Simulation summary

Formula; Symmetry; System; observed; Theory; Remark; Result
GeBiSbTe4; R3m; atomically thin sheet, 1L; -; DFT-HSE06; doubtful; EA 4.2 eV
PtSeTe; P3m1; Sb substituting for Te, 1 in 9; -; PBE+D3(BJ); -; energy of substitution -0.1 eV
Sn5MgO6; Pmm2; atomically thin sheet, N = 2 layers; -; HSE06@PBE; doubtful; EA 2.7 eV
MoSeTe; P3m1; -; -; rSCAN; -; "theoretical maximum bandgap in the neighbourhood of the Fermi energy 0.240 eV; theoretical electronic gap between occupied and empty levels 0.240 eV"
ordered InSe0.5S0.5; R3m; atomically thin sheet, N = 2 layers; -; PBE0@PBE; -; theoretical direct band gap 2.551 eV
In; R-3m; v(In)^0, 27-atom host supercell, chemical potentials taken from the elemental phases; In (I4/mmm): vacancy formation energy = 0.48 eV (monovacancy, trapping model analysis, positron annihilation); vdW-DF-cx; doubtful: it includes the strain energy of another functional's geometry; E_f 0.5 eV
AlGa2N3 (010) surface; Immm; 4.2 Å slab; -; DFT (LDA); -; surface energy per unit area 1.3 J/m2
In4BrClI2; Cm; -; -; DFT-PBEsol; -; E_form -0.7 eV atom⁻¹